Computed values

- vapor-phase conversion of ZrCl4 to Zr(CH3N(CH3)NH)Cl3 by protonolysis with (CH3)2NNH2 (byproduct HCl): ωB97X-D3(BJ) R_Zr–Cl (reacting bond in reactant 1) 2.31 Å, Zr-Cl Mayer BO (reacting bond, reactant 1) 1.12, Zr Hirshfeld charge (first reactant) 0.63 e, length of the reacting H–N bond in the second reactant 1.01 Å, MBO of the reacting H–N bond in reactant 2 0.99
- uncovered (111) face of copper, O atom (bonded to C; one of 3 alike) of intact adsorbed tricarbonyl(1,3-cyclohexadiene)ruthenium, at a coverage of 1.14/nm²: RPBE ΔSCF on r2SCAN+rVV10 geometries (remark: not checked against measurements; partly dissociated, with a bond stretched by over 18%; at best metastable, as a reacted form is lower) core-level O 1s binding-energy shift (relative to O bonded to C in gaseous Ru(chd)(CO)3, after adding the adsorbate-free surface's work function) -2.50 eV
- trigonal yttrium oxyfluoride, Ag substituting for Y: HSE06 (remark: the carriers may be the host's own; a charge may not be stable; a further charge may be stable) most positive stable charge state 2 e
- pristine (010) facet of β-phase Ga2O3, surface Ga atom (bonded to 3 O, and to Cl of the adsorbate; level with the adsorbate-free surface's top heavy atom) beside reacted Cl2 (split into Cl (on O) and Cl (on Ga)), at a coverage of 0.73/nm²: r2SCAN on r2SCAN+rVV10 geometries (remark: the surface is metastable, as it has a lower form; other products may be lower) Bader atomic charge q(Ga) in the electronic ground state 1.84 e, Bader charge on core-ionised Ga, counting the hole's positive charge 2.19 e
- amorphous indium gallium zinc oxide with an atomic ratio of In:Ga:Zn = 1:1:2, In atom (bonded to 6 O; 3.78 Å from the defect) at an O vacancy holding one H (charge -1; as H on metal; the missing O was bonded to 1 In, 1 Ga and 2 Zn; nearest metals In at 2.0 Å, Zn at 2.0 Å, Zn at 2.1 Å, Ga at 2.2 Å and Zn at 3.4 Å): r²SCAN (remark: such values missed their lab check, which had only other elements; a learned potential made the glass; metals trap two of the electrons, and in HSE06 such forms are almost never as stable as charge +1) ¹¹⁵In C_Q -164 MHz, electric field gradient asymmetry parameter 0.35
- amorphous SiO2 with 4.1 F per nm², etch step (*O)SiF3 + HF(g) → *OH + SiF4(g) (HF breaking the last Si-O back bond; once the site has reacted with 2 HF), at the Si that starts bonded to F at 1.56, F at 1.57, F at 1.57 and O at 1.60 Å, whose 1.60 Å bond breaks, 1.45 nm² cell: r2SCAN+rVV10 (remark: one patch of a glass that a learned potential made; one site of one small amorphous model; the surface is metastable, as it has a lower form) difference in outward supercell dipole between the transition state and the starting surface (TS minus surface) 0.05 e Å, dipole moment change Δμz per cell (z pointing out of the surface, after minus before the step, any volatile product removed) 0.17 e Å
- adsorbate-free θ-phase TaN(0001) with Ta as the top layer, ordered monolayer of the phosphonic acid C4H11O3P (R-PO(OH)2 → RPO3H* + ½ H2, R = butyl), 1-molecule cell, 3.36 molecules/nm²: rev-vdW-DF2 (remark: this kind of calculation missed its lab check; a packing that reacted further is lower, so the layer may not last) film thickness from the topmost atom of the uncoated substrate to the topmost atom of the monolayer, ignoring hydrogen 5.1 Å
- monoclinic zirconia, defect pair of N substituting for O and Ca substituting for Zr, charge +3, at a 3-fold site of O, C1 symmetry, local vibrational mode: the highest of 3, mainly a stretch of O-N: RPBE at r2SCAN's lattice (remark: its lab check passed, but had no case like this; the structure may be metastable in r2SCAN) harmonic vibrational wavenumber 1338 cm-1
- monoclinic hafnium oxide in P21/c, defect pair of Sn substituting for Hf and S substituting for O, charge +1, spin 1/2, on the O site with 3 Hf at a mean 2.08 Å, about C1 symmetry, nucleus: O with 2 Hf at 2.08 to 2.09 Å, 1 Sn at 2.22 Å and 1 S at 2.37 Å, 2.37 Å from the atom with the most spin: PBEsol on HSE06 geometries (remark: this charge is never the stable one) isotropic hyperfine parameter a for ¹⁷O -37.2 MHz, anisotropic ¹⁷O hyperfine coupling constant b (A∥ = a + 2b) -48.9 MHz, ¹⁷O NQCC -3.63 MHz, spin-up minus spin-down electron count in the atom's Voronoi cell 0.307 electrons
- amorphous Ta2O5 bearing 4.7 OH groups per square nanometer, C atom (in C3H8AlO2; bonded to H, O and 2 C) of the adsorbed product of the step O-AlMe(OiPr)* + H2O → O-Al(OH)(OiPr)* + CH4 (earlier: AlMe2(OiPr) monomer binds at O-H and loses Me as CH4), at a coverage of 0.79/nm²: r2SCAN ΔSCF on r2SCAN+rVV10 geometries (remark: its lab check passed, but had no case like this; one small patch, and a learned potential made the glass; the surface is metastable, as it has a lower form; the product may have lower forms) C 1s core ionization energy (relative to the vacuum level of the surface with no adsorbate, calibrated using one experimental peak) 290.76 eV
- Ca impurity in the Σ5 (001) twist GB of bcc Mo, Mo substitutional site, 1.7 Å off the boundary plane, 1 solute/0.99 nm²: r²SCAN (remark: this method missed its lab check) energy of the segregated solute minus that of the solute on a substitutional site in bulk Mo -0.95 eV
- shorted thin-film capacitor of wurtzite-structured Al0.67Sc0.33N(0001) with Ru-terminated RuAl(001) as top and bottom electrodes, 8 cation planes thick, ordered alloy with zigzag chains of the rarer cation, CsCl-type RuAl strained to fit the film, abrupt single-domain model, polarized from bottom to top, with one N moved from the film's outermost layer into the electrode at the bottom interface, one per 83 Å², neutral cell, planes counted from the interface that the polarization points away from: r2SCAN+rVV10 (remark: not checked against measurements; the electrode is strained by up to 5.5%) out-of-plane polar off-centering of cations relative to anions in cation plane 1 0.41 Å, out-of-plane polar off-centering of cations relative to anions in cation plane 2 0.48 Å, out-of-plane polar off-centering of cations relative to anions in cation plane 3 0.48 Å, out-of-plane polar off-centering of cations relative to anions in cation plane 4 0.48 Å, out-of-plane polar off-centering of cations relative to anions in cation plane 5 0.48 Å, out-of-plane polar off-centering of cations relative to anions in cation plane 6 0.48 Å
- wurtzite gallium nitride in P63mc, defect pair of F in an interstitial position and Mn substituting for Ga, charge +1, spin 1, about Cs symmetry, nucleus: Ga with 4 N at 1.93 to 2.02 Å, 3.23 Å from the atom with the most spin: DD-PBE0 on HSE06 geometries (remark: may be spin-contaminated; the isotropic part lacks core polarization) A_iso(⁶⁹Ga) 29.3 MHz, b(⁶⁹Ga) (axial hf term, A∥ = a + 2b) 2.21 MHz
- Ta2C in P-3m1, N migration by the interstitial mechanism, in the slowest direction, along [001]: PBEsol + harmonic transition-state theory on rescaled r2SCAN geometries and vibrations (remark: not checked against measurements; one saddle of the network is mostly a move of host atoms, with an assumed prefactor) base-10 logarithm of the diffusivity D (m²/s) at 100 °C -58.1, base-10 logarithm of the diffusivity D (m²/s) at 400 °C -34.6, base-10 logarithm of the diffusivity D (m²/s) at 800 °C -23.7, effective activation energy of diffusivity, −kB d(ln D)/d(1/T), at 400 °C 3.91 eV, base-10 logarithm of the Arrhenius prefactor for diffusion in m²/s at 400 °C -5.4
- NiCl2(10-14) carrying one additional NiCl2 formula unit, added Ni atom (originally bonded to 4 Cl) carrying 1 THF, 1.44 nm² surface cell: r2SCAN+rVV10 Bader charge q of the nickel atom 1.12 e, sum of the Bader charges of the ligands 0.11 e, outward displacement of the Ni atom 0.75 Å, smallest bond length linking the nickel atom to the surface 2.24 Å, number of surface atoms still bonded to the Ni atom 2
- surface reaction CH2CH2N(CH2)CH2_ads → CH2CH2NCH2_ads + CH2_ads on Ni2Al3(10-11), Al termination: RPBE//rev-vdW-DF2 (remark: not checked against measurements) ΔEr (each adsorbed species calculated separately) -0.64 eV
- ferroelectric o-phase (Pca21) Hf0.5Zr0.5O2 (001) layer between two grounded O-terminated RuO2 (100) contacts, 8 cation planes thick, ordered alloy, rutile RuO2 strained to fit the film, abrupt single-domain model, polarization counted from cubic fluorite, with 1/2 O removed and 1/2 N added for each outermost cation at its top interface, polarized away from the top interface: r2SCAN+rVV10 (remark: not checked against measurements) mean cation–anion relative polar displacement along the plane normal in the bulk 0.29 Å
- Ni(111) substrate under thermal ALD of Ni (Ni(dmap)2 dose, then H2), doses: 10 Pa for 2 s then 100 Pa for 10 s, with 5 s purges, dmap: 1-dimethylamino-2-propoxide: a mean-field microkinetic model on optB88-vdW//rev-vdW-DF2 (worse than guessing on published processes) (remark: this model missed its lab check; the model has no sink for the precursor's carbon, so any that stays limits growth; self-limited growth, with solid C favoured; not yet steady) net Ni loading per cycle at T = 100 °C 0.23 atoms/nm²
- reaction Ru(chd)(CO)3(g) + 4/3 O3(g) → Ru(s) + C6H6(g) + 3 CO2(g) + H2O(g), chd: 1,3-cyclohexadiene: rev-vdW-DF2 (remark: this method missed its lab check, putting depositions too far uphill) electronic contribution to the reaction energy -11.15 eV, Gibbs reaction energy at 200 °C, all gases at 1 bar each -12.69 eV, Gibbs reaction energy at 300 °C, all gases at 1 bar each -13.01 eV, Gibbs reaction energy at 400 °C, all gases at 1 bar each -13.33 eV
- K atom occupying an W site in amorphous Ni55W45, sample mean, one value per site: PBEsol on r2SCAN geometries (remark: not checked against measurements; a learned potential made the glass; only 1 site gave a value) energy of substitution with K and W chemical potentials taken from the bulk elements 4.99 eV
- bare wz-ZnO(10-10), recoil ejection of O from the surface, cell 1.34 nm², 0 K, highest O in the slab (3 O-Zn bonds to the surface) recoiling with 9.661 eV at 50° from the outward normal, azimuth random and open, single trajectory: r2SCAN molecular dynamics (remark: may be off, as the trajectory didn't conserve energy well) maximum attractive force on the departing O atom 3.32 eV/Å, outward z-displacement of O at max. force 1.14 Å, ejection angle from the surface normal as the O clears the surface 70 °, kinetic energy of O parallel to the surface at the moment of escape 2.71 eV, slab KE as O clears the surface 0.49 eV, maximum slab-atom displacement d_max as the O clears the surface 0.27 Å
- freestanding Hf0.5Zr0.5O2 membrane with (110) faces and 8 cation layers, derived from the monoclinic P21/c polymorph, alternately stacked Hf and Zr planes, 1 × (3 O removed, 2 N put in their place) per side per 38 Å² cell: r2SCAN+rVV10 (remark: not checked against measurements; the k-mesh can miss a band edge) IP (surface with the higher vacuum level) 5.18 eV, ionisation potential referenced to the lower of the two faces' vacuum levels 4.87 eV, EA (higher-vacuum-level surface) 2.12 eV, electron affinity of the surface with the lower vacuum level 1.81 eV, theoretical energy band gap (counting any surface states) 3.1 eV
- amorphous indium gallium zinc oxide with an atomic ratio of In:Ga:Zn = 1:4:1, O atom (bonded to 3 Ga at 1.84 to 1.87 Å), melt-quench model no. 3, without defects: r²SCAN (remark: such values missed their lab check; a learned potential made the glass) oxygen-17 quadrupolar coupling C_Q 6.07 MHz, electric field gradient asymmetry parameter 0.13
- scission of surface-bound CH3N(CH3)NH into surface-bound N(CH3)2 and NH on the Hf/N termination of HfN(100): r2SCAN+rVV10//rev-vdW-DF2 (remark: the same calculation in rev-vdW-DF2 missed its lab check) forward barrier Ea,fwd, referenced to the adsorbed reactant 0.76 eV
- isolated Mo adatom on Pt(111) covered with 0.25 ML of S: r2SCAN+rVV10 (remark: this method missed its lab check on metal adatoms; the program warned about an electronic state; the added element's arrangement is assumed; one such structure, met by chance) adsorption energy relative to the gas-phase atom after incorporation into or restructuring of the surface -4.198 eV
- (2×1)-reconstructed Ge(100) carrying one H on every dimer atom and 4.7 adsorbed HCl/nm², removal of one surface atom as GeCl4(g), 1.28 nm² surface cell: r2SCAN+rVV10 (remark: not checked against measurements; a rebuilt layer, which a real surface needn't reach; an upper bound) lowest removal energy found among the sites, with any ligands supplied by the surface 2.71 eV
- sphalerite-type ZnO with Mn occupying 4.17% of the cation sublattice, unstressed, disorder represented by a single Zn46Mn2O48 quasirandom cell: r²SCAN (remark: not checked against measurements) cell length a 4.560 Å
- sphalerite-type AlN with Li and Ti occupying 2.08% and 4.17% of the cation sublattice, respectively, unstressed, disorder represented by a single Al45Ti2LiN48 quasirandom cell: r2SCAN+rVV10 effective coordination number around N 4.0, mean bond length at N sites 1.893 Å
- amorphous Ga-Zn oxide (Ga:Zn = 5:1), O atom (bonded to 3 Ga and 1 Zn; to 2 Ga and 1 Zn without the defect; 3.84 Å from the defect) at interstitial H (charge +1; as a hydroxyl; nearest metals Ga at 2.3 Å, Ga at 2.4 Å, Ga at 2.7 Å, Ga at 2.9 Å and Ga at 3.0 Å): LAK on r2SCAN geometries (remark: such values missed their lab check; a learned potential made the glass) oxygen-17 quadrupolar coupling C_Q 3.62 MHz
- gaseous Ta(SH)3, name: tris(sulfanyl)tantalum: binary-encounter-Bethe (BEB) theory on G0W0 levels//ωB97X-D3(BJ) (remark: not checked against measurements; a ground state's spin is unsure) peak electron-impact total ionization cross section (TICS) 18.4 Å², electron energy at the peak of the ionisation cross section 60 eV
- reaction CH* → C* + H* on Al-terminated Al3Ti(110) precovered with 10.7 C per nm², surface cell area 1.4 nm²: harmonic transition-state theory on r2SCAN+rVV10//rev-vdW-DF2 (remark: the same calculation in rev-vdW-DF2 missed its lab check on clean surfaces' barriers; the surface itself rearranges; the layer rearranges into a lower form than its reference; an adsorbed state may be short-lived; the layer has a lower arrangement that the search missed; counts from the reactant's rearranged layer; may include a further rebuilding of the surface) lg(k_fwd/s⁻¹) at 200 °C -0.9, lg(k_fwd/s⁻¹) at 300 °C 1.5, lg(k_fwd/s⁻¹) at 400 °C 3.3
- AlH(CH3)2 adsorbed on Al-terminated θ-CuAl2(001) precovered with 2.2 Me-amd per nm², 1.83 nm² cell, Me-amd: N,N'-dimethylacetamidinate: rev-vdW-DF2 (remark: this method missed its lab check on clean surfaces; the layer has a lower arrangement that the search missed) adsorption energy (negative values indicate binding) -2.01 eV